Computed values

| crystal | space group | functional | remark | formation energy [eV atom⁻¹] |
|---|---|---|---|---|
| triclinic Po3Se2S4 | P1 | PET-MAD-S 1.6+D3(BJ) (machine-learned potential) | - | -0.05 |
| tetragonal CaPbN2 | I-42d | GGA-PBEsol | - | -0.04 |
| rhombohedral ordered HgS0.6Te0.4 | R3m | r2SCAN+D3(BJ)-ATM | doubtful: it includes the strain energy of another functional's geometry | -0.19 |
| tetragonal AlSb2O4Br | P4/mmm | MACE-MPA-0 (machine-learned potential) | - | -1.70 |